Simulation summary

HSE06@PBE gives a 2D slab of germanium monoselenide (+6% equibiaxial in-plane strain) a calculated lowest direct band-gap energy E_dir of 2.021 eV.

GW (G₀W₀@LDA) predicts that Ba1 Bi2 Mg2 (space group P-3m1, #164) (+2.4% strain along [0001], no Poisson relaxation) has a calculated lowest direct band-gap energy E_dir of 1.072 eV.